| compound | functional | remark | result |
|---|---|---|---|
| reaction Ta((CH3)3CN)(HN(CH3)2)(NH)* → Ta((CH3)3CN)(NH)* + HN(CH3)2* on N-terminated ε-TaN(10-11) | harmonic transition-state theory on r²SCAN+rVV10//rev-vdW-DF2 | the same calculation in rev-vdW-DF2 missed its lab check on barriers; the saddle is mainly another motion than the bond's breaking | log10 k_fwd (s⁻¹) at 200 °C -1.9; log10 k_fwd (s⁻¹) at 300 °C 0.8; log10 k_fwd (s⁻¹) at 400 °C 2.8; log₁₀(k_−1/s⁻¹), reverse step, per site with θ = 1 for each reacting adsorbate, T = 300 °C 1.4 |
| surface reaction MoHF4(ads) + H(ads) → MoF4(ads) + H2(ads) on Mo(110) | harmonic transition-state theory on optB88-vdW//rev-vdW-DF2 | the same calculation in rev-vdW-DF2 missed its lab check on barriers; only an estimate, as no saddle converged | log10 of the forward rate constant in site⁻¹ s⁻¹ at 200 °C and unit coverages 7.6; log10 of the forward rate constant in site⁻¹ s⁻¹ at 300 °C and unit coverages 8.5; log10 of the forward rate constant in site⁻¹ s⁻¹ at 400 °C and unit coverages 9.2; log₁₀(k_−1/s⁻¹), reverse step, per site with θ = 1 for each reacting adsorbate, T = 300 °C 12.0 |